Computed values

B2GP-PLYP-D3(BJ)//ωB97X-D3(BJ) gives the gas-phase dissociative ionization e⁻ + TiCl3(NHMe) → TiCl3 + NHMe⁺ (rearranged) + 2 e⁻ (remark: not checked against measurements) a 0 K thermochemical threshold energy of 9.42 eV.
B2GP-PLYP-D3(BJ)//ωB97X-D3(BJ) predicts that dissociative electron ionisation of an isolated SnF2Br molecule giving neutral SnF2, Br⁺ and 2 outgoing electrons (remark: not checked against measurements) has a 0 K thermochemical threshold energy of 12.68 eV.
r2SCAN-D4//ωB97X-D3(BJ) gives the gas-phase dissociative ionization e⁻ + HfCl2Br → HfClBr + Cl⁺ + 2 e⁻ (remark: not checked against measurements) a 0 K thermochemical threshold energy of 18.44 eV.
B2GP-PLYP-D3(BJ)//ωB97X-D3(BJ) gives dissociative electron ionisation of an isolated RuF2Cl2 molecule giving neutral RuFCl2, F⁺ and 2 outgoing electrons (remark: not checked against measurements; a ground state's spin is unsure; an electronic state is unsure) a 0 K thermochemical threshold energy of 20.57 eV.
PBE0-D3(BJ)//ωB97X-D3(BJ) gives the gas-phase ion-pair formation e⁻ + CoClBr2 → CoClBr⁺ + Br⁻ + e⁻ (remark: not checked against measurements) a 0 K thermochemical threshold energy of 8.36 eV.
ωB97M-V//ωB97X-D3(BJ) predicts that the ionizing electron–Ca(O2CH)2 collision in the gas phase that yields the Ca(O2CH) cation, a neutral O2CH fragment and 2 free electrons (remark: not checked against measurements) has a 0 K thermochemical threshold energy of 11.25 eV.
r2SCAN-D4//ωB97X-D3(BJ) predicts that the gas-phase ion-pair formation e⁻ + n-C3F7 → C2F4⁺ + CF3⁻ + e⁻ (parent molecule: heptafluoropropyl radical) (remark: not checked against measurements) has a 0 K thermochemical threshold energy of 9.83 eV.
PBE0-D3(BJ)//ωB97X-D3(BJ) gives the gas-phase dissociative ionization e⁻ + GaMeCl2 → GaCl2⁺ + CH3 + 2 e⁻ (remark: not checked against measurements) a 0 K thermochemical threshold energy of 11.29 eV.
ωB97M-V//ωB97X-D3(BJ) predicts that the gas-phase dissociative ionization e⁻ + SiH2(NEtMe) → SiH(NEtMe) + H⁺ + 2 e⁻ (remark: not checked against measurements) has a 0 K thermochemical threshold energy of 15.49 eV.
B2GP-PLYP-D3(BJ)//ωB97X-D3(BJ) predicts that the gas-phase dissociative ionization e⁻ + AlH3(NCMe) → AlH2(NCMe)⁺ + H + 2 e⁻ (NCMe: acetonitrile) (remark: not checked against measurements) has a 0 K thermochemical threshold energy of 8.72 eV.
PBE0-D3(BJ)//ωB97X-D3(BJ) predicts that the gas-phase dissociative ionization e⁻ + Mo(MeCp)(CO)(NO) → Mo(CO)(NO)⁺ + MeCp + 2 e⁻ (remark: not checked against measurements; the double hybrid and the other functionals disagree) has a 0 K thermochemical threshold energy of 11.55 eV.
ωB97M-V//ωB97X-D3(BJ) predicts that dissociative electron attachment to gas-phase ClO2F yielding F⁻ and ClO2 (remark: not checked against measurements) has a 0 K thermochemical threshold energy of -1.21 eV.
r2SCAN-D4//ωB97X-D3(BJ) predicts that the gas-phase dissociative electron attachment e⁻ + ZnEt(NEt2) → Zn(NEt2)⁻ + C2H5 (remark: not checked against measurements) has a 0 K thermochemical threshold energy of 1.52 eV.
CCSD(T)//ωB97X-D3(BJ) predicts that the gas-phase dissociative electron attachment e⁻ + Te(vinyl) → Te⁻ + C2H3 (remark: not checked against measurements) has a 0 K thermochemical threshold energy of 0.72 eV.
PBE0-D3(BJ)//ωB97X-D3(BJ) predicts that the gas-phase dissociative ionization e⁻ + SnCl2(OMe2) → SnCl(OMe2) + Cl⁺ + 2 e⁻ (remark: not checked against measurements) has a 0 K thermochemical threshold energy of 17.06 eV.
r2SCAN-D4//ωB97X-D3(BJ) gives the dissociative attachment process e + ZrHCl2 → H + ZrCl2⁻ in the gas phase (remark: not checked against measurements) a 0 K thermochemical threshold energy of 1.67 eV.
PBE0-D3(BJ)//ωB97X-D3(BJ) predicts that dissociative electron ionisation of an isolated GeS2 molecule giving neutral GeS, S⁺ and 2 outgoing electrons (remark: not checked against measurements) has a 0 K thermochemical threshold energy of 13.20 eV.
PBE0-D3(BJ)//ωB97X-D3(BJ) predicts that formation of the OH⁺ fragment ion via e⁻ + Zn(OH) → Zn + OH⁺ + 2e⁻ in the gas phase (remark: not checked against measurements) has a 0 K thermochemical threshold energy of 14.73 eV.
r2SCAN-D4//ωB97X-D3(BJ) predicts that the gas-phase dissociative ionization e⁻ + Ru(PMe3) → Ru + PMe3⁺ + 2 e⁻ (remark: not checked against measurements; an atom's spin-orbit lowering may be too small) has a 0 K thermochemical threshold energy of 9.06 eV.
PBE0-D3(BJ)//ωB97X-D3(BJ) predicts that the gas-phase dissociative ionization e⁻ + Me2NNH2 → CH3N(CH2)NH2⁺ + H + 2 e⁻ (parent molecule: 1,1-dimethylhydrazine) has a 0 K thermochemical threshold energy of 9.40 eV.
CCSD(T)//ωB97X-D3(BJ) predicts that the gas-phase dissociative electron attachment e⁻ + HMe-amd → CH3NHCNCH3⁻ + CH3 (parent molecule: N,N'-dimethylacetamidine) (remark: not checked against measurements) has a 0 K thermochemical threshold energy of 2.90 eV.
CCSD(T)//ωB97X-D3(BJ) predicts that the gas-phase dissociative ionization e⁻ + Me2C=CH2 → CH3C(CH)CH3⁺ (rearranged) + H + 2 e⁻ (parent molecule: isobutene) has a 0 K thermochemical threshold energy of 11.95 eV.
ωB97M-V//ωB97X-D3(BJ) predicts that the gas-phase dissociative electron attachment e⁻ + NiCp(OH) → NiCp⁻ + OH (remark: not checked against measurements; a ground state's spin is unsure) has a 0 K thermochemical threshold energy of 3.33 eV.
CCSD(T)//ωB97X-D3(BJ) gives the gas-phase ion-pair dissociation e⁻ + NiHF → NiF⁺ + H⁻ + e⁻ (remark: not checked against measurements) a 0 K thermochemical threshold energy of 11.29 eV.
B2GP-PLYP-D3(BJ)//ωB97X-D3(BJ) gives the gas-phase dissociative ionization e⁻ + Se(SiMe3) → Se⁺ + SiMe3 + 2 e⁻ (remark: not checked against measurements) a 0 K thermochemical threshold energy of 13.05 eV.
B2GP-PLYP-D3(BJ)//ωB97X-D3(BJ) predicts that the gas-phase dissociative electron attachment e⁻ + AsH2(NHMe) → AsH2⁻ + NHMe (remark: not checked against measurements) has a 0 K thermochemical threshold energy of 1.37 eV.
B2GP-PLYP-D3(BJ)//ωB97X-D3(BJ) gives the gas-phase dissociative ionization e⁻ + GeMe2(tBu) → GeMe(tBu) + CH3⁺ + 2 e⁻ (remark: not checked against measurements) a 0 K thermochemical threshold energy of 11.90 eV.
PBE0-D3(BJ)//ωB97X-D3(BJ) predicts that the gas-phase dissociative ionization e⁻ + Mo(NtBu)(OH)2 → Mo(OH)2⁺ + NtBu + 2 e⁻ (remark: not checked against measurements; a ground state's spin is unsure) has a 0 K thermochemical threshold energy of 11.60 eV.
B2GP-PLYP-D3(BJ)//ωB97X-D3(BJ) gives the gas-phase dissociative electron attachment e⁻ + WOCl4(SMe2) → WOCl4⁻ + Me2S (remark: not checked against measurements) a 0 K thermochemical threshold energy of -2.63 eV.
ωB97M-V//ωB97X-D3(BJ) predicts that the gas-phase dissociative electron attachment e⁻ + MoCl5(SMe2) → MoCl4(SMe2) + Cl⁻ (remark: not checked against measurements) has a 0 K thermochemical threshold energy of -2.05 eV.
CCSD(T)//ωB97X-D3(BJ) predicts that the ionizing electron–SiF3(NH2) collision producing SiF3 + NH2⁺ + 2e in the gas phase (remark: not checked against measurements) has a 0 K thermochemical threshold energy of 16.24 eV.
B2GP-PLYP-D3(BJ)//ωB97X-D3(BJ) predicts that the gas-phase dissociative ionization e⁻ + Ge(O)Me2 → GeMe2 + O⁺ + 2 e⁻ (remark: not checked against measurements; a structure keeps a stray imaginary mode) has a 0 K thermochemical threshold energy of 18.48 eV.